Simulation summary

At the r²SCAN with independent particles and HSE06's gap, at long wavelengths level, yttrium tungstate (Y₂W₃O₁₂) (P1̄) (gap: HSE06, wavelength: 420, thickness: 500) shows a zero-frequency IPA refractive index n(0) of 1.85 and a Δn(ω→0) in the IPA of 0.054.

According to r²SCAN with independent particles and HSE06's gap, at long wavelengths, Al₅Nb₃O₁₂ (P3̄c1) (gap: HSE06, wavelength: 589, thickness: 500) has a zero-frequency IPA refractive index n(0) of 2.38 and a Δn(ω→0) in the IPA of 0.597.